Calculated properties

TiNiPt₆ [P4/mmm]
functional: r²SCAN
resistivity times mean free path along worst axis: 11.5 ×10⁻¹⁶ Ω m²

MnAu₆Zn₂ [C2/c]
functional: r²SCAN
mean Bader basin volume (Mn): 11.2 Å³
mean Bader basin volume (Au): 19.4 Å³
mean Bader basin volume (Zn): 11.5 Å³